At the r2SCAN+U, at the excited state's structure level, BrHSr in No. 129 shows an energy separation from the Eu²⁺ 5d level up to the CBM of 0.64 eV.